Calculated properties

gas-phase silylation Ru(EtCp)(dmpd) + SiH4 → Ru(EtCp)(SiH3) + Hdmpd, Hdmpd: 2,4-dimethyl-1,3-pentadiene, dmpd: 2,4-dimethylpentadienyl | PW6B95-D3(BJ)//ωB97X-D3(BJ) (remark: not checked against measurements) | enthalpy change of the reaction at 298 K 209.6 kJ mol⁻¹
single Ru adatom on one pseudomorphic layer of Ag grown on W(110) | GGA-PBEsol (remark: not checked against measurements; the clean slab's structure differs between functionals; the added element's arrangement is assumed) | hopping diffusion barrier E_hop along the lowest-barrier direction 0.379 eV | Ea for exchange with a surface atom 0.837 eV
few-layer WSe₂ (N = 6, stacking order AbA BcB AbA BcB AbA BcB), registry given bottom first, anions in caps | r²SCAN+rVV10 (remark: not checked against measurements) | absolute Γ-point VBM position (referenced to the vacuum above) -5.073 eV | wavefunction weight on layer 1 from the bottom at the valence band edge Ev 4 % | wavefunction weight on layer 2 from the bottom at the valence band edge Ev 18 % | wavefunction weight on layer 3 from the bottom at the valence band edge Ev 29 % | wavefunction weight on layer 4 from the bottom at the valence band edge Ev 31 % | wavefunction weight on layer 5 from the bottom at the valence band edge Ev 16 %
gas-phase silylation ScCp3 + SiH4 → Sc(SiH3)Cp2 + CpH | PW6B95-D3(BJ)//ωB97X-D3(BJ) (remark: not checked against measurements; the saddle lies below the separated products) | enthalpy of activation at 298 K (singlet pathway, from separated reactants) 98.9 kJ mol⁻¹